Simulation summary

GaAs: GaAs with 1 As, 1 Zn and 1 H added, and 2 Ga removed, in charge state −2, structure 379ac4 by our DFT code (PBEsol) -> energy relative to the initial configuration -0.60 eV
L12 Ni3Ge [Pm-3m] by PBE -> crystallographic density D_x 9.02 g/cm³, energy relative to the most stable decomposition products -44 meV atom⁻¹, cohesive energy per atom 4.78 eV atom⁻¹, total density of states (TDOS) at E_F 0.53 per eV per atom
intermetallic Ce4Rh3 [I-43d] by PBE -> net spin moment 0.30 μB per atom
CuHg4Te5 (copper mercury telluride) [Imm2], (110) face by PBE -> specific surface energy 0.17 J m⁻²
CsSmS2 [R-3m] by r²SCAN+rVV10 -> crystallographic density D_x 4.80 g/cm³, energy relative to the most stable decomposition products -154 meV atom⁻¹
2.3×10¹³ cm⁻³ Mg-doped InP with +0.6% lattice strain by effective-mass theory with HSE06 parameters and dopant level -> dopant ionization energy 30.9 meV, r_rms 3.18 nm
K6CuBiO2 (potassium copper bismuth oxide) [C2/m] by r²SCAN+rVV10 -> average volume per atom 28.0 Å³/atom
CaSc2S4 (calcium scandium sulfide) [Fd-3m] by r2SCAN -> net spin moment 0.00 μB per atom
CaTiBr6 (calcium titanium bromide) [C2] by rev-vdW-DF2 -> energy relative to the most stable decomposition products 28 meV atom⁻¹
BeB2O4 [R-3] by HSE06 -> theoretical minimum direct band gap 9.61 eV
Cs3MgCl5 (cesium magnesium chloride) [I4/mcm] by a fit to the RPA's screening (on r²SCAN's bands) -> inverse screening length 1.24 Å⁻¹
Zn2OF2 [P-3m1] by r²SCAN+rVV10 -> net spin moment 0.00 μB per atom
WCoP [Pnma], (210) surface, no spin by r2SCAN -> specific surface energy 2.02 J m⁻²
Lu5Ir3 [P63/mcm] by r2SCAN -> net spin moment 0.00 μB per atom
intermetallic Ca5YPt2 [P-1] by r2SCAN -> average volume per atom 30.9 Å³/atom
CsZnInF6 (cesium zinc indium fluoride) [Imma] by HSE06 -> theoretical minimum direct band gap 5.43 eV
intermetallic YNiGa [Pnma] by r2SCAN -> net spin moment 0.00 μB per atom
CFI polymorph of SiO2 under 1 bar at 370 K, 10% SF6/N2 mixture, pressure swing down to 0.02 bar by our DFT code (PBE-D4) -> percentage released 29.9 %
Ca(PF6)Cl [P-1] by PBEsol ΔSCF -> Stokes shift energy of trivalent cerium 0.13 eV
NdNiSi [I41md], (112) surface by RPBE -> RPBE adsorption energy of H -0.67 eV, RPBE adsorption energy of N -0.78 eV, difference in energy of adsorption (H minus N) at the GGA-RPBE level 0.10 eV
PbThBr6 (lead thorium bromide) [P-6] by HSE06 -> theoretical band-gap energy 3.89 eV
NaTaN2 (sodium tantalum nitride) [R-3m], (10-14) face by r2SCAN -> specific surface energy 0.92 J m⁻²
Mg4Ga3B6 (magnesium gallium boride) [R-3m] by r2SCAN -> crystallographic density D_x 3.92 g/cm³, cohesive energy per atom 4.16 eV atom⁻¹, total density of states (TDOS) at E_F 0.265 per eV per atom
LiAcTe2 (lithium actinium telluride) [P3m1] by HSE06 -> theoretical band-gap energy 2.62 eV
BP containing 10^18.25 Ge atoms/cm³, grown at 1100 °C and anion richness 1 (0 = anion-poor, 1 = anion-rich) by VASP (PBEsol with hybrid band edges) -> log₁₀(p/cm⁻³) 16.12, acceptor binding energy 0.104 eV, log₁₀ of the charge carried by compensating defects in e per cm³ 17.94, supersaturation expressed as a chemical potential difference 0.582 eV
CsHf2TiTe2 (cesium hafnium titanium telluride) [P4/mmm] by r²SCAN+rVV10 -> crystallographic density D_x 8.40 g/cm³
(211)-oriented Ca6AlSbO2 surface [Fm-3m] by r2SCAN -> work function 2.53 eV
intermetallic Ac3In [Pm-3m] by r²SCAN+rVV10 -> crystallographic density D_x 8.80 g/cm³, cohesive energy per atom 3.81 eV atom⁻¹, total density of states (TDOS) at E_F 1.567 per eV per atom
ScAlN2 [P63mc] by HSE06 -> theoretical band-gap energy 4.19 eV
ArTl2BaO2 [R-3m] by HSE06 -> theoretical minimum direct band gap 2.91 eV
ilmenite-type TlSbO3 by an optimally tuned hybrid (PBE-based) -> tuned fraction of short-range exact exchange 48.4 %, spread of the Wannier function used for tuning 2.72 Å²
MgO: MgO with 2 B and 1 H added, and 3 Mg removed, in charge state −2, structure 7f6306 by r2SCAN -> energy relative to the initial configuration -3.92 eV